formula & system & functional & remark & binding energy (positive if bound) relative to interstitial H 9.1 Å into the In0.5Ga0.5As (Fermi level at the VBM of In0.5Ga0.5As) [eV] & binding energy (positive if bound) relative to interstitial H 9.1 Å into the In0.5Ga0.5As (Fermi level at mid-gap of In0.5Ga0.5As) [eV] & binding energy (positive if bound) relative to interstitial H 9.1 Å into the In0.5Ga0.5As (Fermi level at the CBM of In0.5Ga0.5As) [eV] \\
\hline
an As dangling bond (backed by one As, one Ga and one In) with added H near the interface of Al2O3 on As-terminated In0.5Ga0.5As(001) & 0.9 Å into the In0.5Ga0.5As from interface 1, the upper As-terminated (001) face of In0.5Ga0.5As against Al2O3 & r²SCAN & one site in one model; a lower structure may be missing; not checked against measurements & 1.25 & 1.25 & 1.25 \\